L10 NiZn in P4/mmm, -0.5% uniaxial strain along [110] by optB88-vdW => lowest ω_opt(Γ) (< 0 if imaginary) 203.3 cm-1
In2PAs in P-4m2 by SCAN (remark: doubtful: the result may have an error that comes from the set-up or the analysis) => lowest ω_opt(Γ) (< 0 if imaginary) 88.58 cm-1